Simulation summary

## vapour-phase ligand metathesis SiH<sub>2</sub>(CH<sub>3</sub>)(N(CH<sub>3</sub>)<sub>2</sub>) + BH<sub>3</sub> → SiH<sub>3</sub>N(CH<sub>3</sub>)<sub>2</sub> + BH<sub>2</sub>CH<sub>3</sub>
ωB97M-V//ωB97X-D3(BJ) results
remark: not checked against measurements
298 K reaction enthalpy: -8.9 kJ/mol
ΔG<sub>rxn</sub> (100 °C, 1 bar): -18.8 kJ/mol
ΔG<sub>rxn</sub> (200 °C, 1 bar): -21.8 kJ/mol
ΔG<sub>rxn</sub> (300 °C, 1 bar): -24.8 kJ/mol
ΔG<sub>rxn</sub> (400 °C, 1 bar): -27.8 kJ/mol

## gas-phase protolysis Rh(EtCp)(cod) + HCl → Rh(cod)Cl + EtCpH, EtCpH: 1-ethylcyclopentadiene, cod: 1,5-cyclooctadiene
PW6B95-D3(BJ)//ωB97X-D3(BJ) results
remark: the same calculation in ωB97M-V missed its lab check on transition metals' reaction enthalpies
298 K reaction enthalpy: 78.1 kJ/mol

## the gas-phase abstraction MoH2(EtCp)2 + H → MoH2(cyclo[C(CHCH3)CHCHCHCH])(EtCp) + H2
PW6B95-D3(BJ)//ωB97X-D3(BJ) results
remark: the same calculation in ωB97M-V missed its lab check on transition metals' reaction enthalpies
298 K reaction enthalpy: -68.3 kJ/mol

## gas-phase ligand exchange Ta((CH3)3CN)(N(CH3)2)3 + Al(CH3)2Cl → Ta((CH3)3CN)(N(CH3)2)2Cl + Al(N(CH3)2)(CH3)2
PW6B95-D3(BJ)//ωB97X-D3(BJ) results
remark: not checked against measurements
298 K reaction enthalpy: -18.5 kJ/mol

## gas-phase oxidative addition Ir(C2H4)Cp + Cl2 → Ir(C2H4)CpCl2
ωB97M-V//ωB97X-D3(BJ) results
remark: this method missed its lab check on transition metals' reaction enthalpies
298 K reaction enthalpy: -362.6 kJ/mol
ΔG<sub>rxn</sub> (100 °C, 1 bar): -303.7 kJ/mol
ΔG<sub>rxn</sub> (200 °C, 1 bar): -288.0 kJ/mol
ΔG<sub>rxn</sub> (300 °C, 1 bar): -272.4 kJ/mol
ΔG<sub>rxn</sub> (400 °C, 1 bar): -257.0 kJ/mol

## gas-phase abstraction Ru(MeCp)2 + Cl → Ru(cyclo[C(CH2)CHCHCHCH])(MeCp) + HCl
PBE0-D3(BJ)//ωB97X-D3(BJ) results
remark: the same calculation in ωB97M-V missed its lab check on transition metals' reaction enthalpies
298 K reaction enthalpy: -48.8 kJ/mol

## gas-phase ligand-exchange reaction SiCl(CH<sub>2</sub>CH<sub>3</sub>)<sub>2</sub>(CH<sub>3</sub>) + Zn(C<sub>2</sub>H<sub>5</sub>)<sub>2</sub> → SiCl(CH<sub>2</sub>CH<sub>3</sub>)<sub>3</sub> + Zn(C<sub>2</sub>H<sub>5</sub>)(CH<sub>3</sub>)
CCSD(T)//ωB97X-D3(BJ) results
remark: not checked against measurements
298 K reaction enthalpy: -9.5 kJ/mol

## the gas-phase ligand exchange NbHF4 + SiH4 → NbH2F3 + SiH3F
PW6B95-D3(BJ)//ωB97X-D3(BJ) results
remark: not checked against measurements
298 K reaction enthalpy: 49.5 kJ/mol

## gas-phase reaction TaH<sub>2</sub>Br<sub>3</sub> + H<sub>2</sub> → TaH<sub>3</sub>Br<sub>2</sub> + HBr
ωB97M-V//ωB97X-D3(BJ) results
remark: this method missed its lab check on transition metals' reaction enthalpies
298 K reaction enthalpy: 134.2 kJ/mol
ΔG<sub>rxn</sub> (100 °C, 1 bar): 119.6 kJ/mol
ΔG<sub>rxn</sub> (200 °C, 1 bar): 115.4 kJ/mol
ΔG<sub>rxn</sub> (300 °C, 1 bar): 111.2 kJ/mol
ΔG<sub>rxn</sub> (400 °C, 1 bar): 107.1 kJ/mol

## gas-phase reaction MoO<sub>2</sub>(OH)Br + H<sub>2</sub>O → MoO<sub>2</sub>(OH)<sub>2</sub> + HBr
r2SCAN-D4//ωB97X-D3(BJ) results
remark: the same calculation in ωB97M-V missed its lab check on transition metals' reaction enthalpies
298 K reaction enthalpy: 27.1 kJ/mol

## the gas-phase insertion SnCl2 + GeH2 → Sn(GeH2Cl)Cl
CCSD(T)//ωB97X-D3(BJ) results
remark: the bond is only partly broken in the product
298 K reaction enthalpy: -141.1 kJ/mol

## gas-phase ligand-exchange reaction NbCl<sub>5</sub> + In(CH<sub>3</sub>)<sub>3</sub> → Nb(CH<sub>3</sub>)Cl<sub>4</sub> + In(CH<sub>3</sub>)<sub>2</sub>Cl
r2SCAN-D4//ωB97X-D3(BJ) results
remark: not checked against measurements
298 K reaction enthalpy: -40.0 kJ/mol